Calculations on extra O atom at an interstitial site in an Ru(0001)/a-HfO₂/Ru(0001) sandwich (at interface 1, 3.0 Å away from the last atomic plane of the electrode, 10.5×10¹³ cm⁻²) with r²SCAN (remark: one site in one model; includes another atom's leaving its site; only its sign was checked against measurements) yield an electron injection barrier shift (positive = EWF increase) of -0.02 eV. With PBEsol, we obtain for substitutional Cl on the N site in an a-HfO₂/a-SiO₂ stack between TiN(001) electrodes with an excess of 1.7 O per nm² (in the electrode's outer plane at interface 1 (with the amorphous HfO2), at a site bonded to 5 Ti, 8.6×10¹³ per cm²) (remark: one site in one model; only its sign was checked against measurements) an electron injection barrier shift (positive = EWF increase) of -0.10 eV.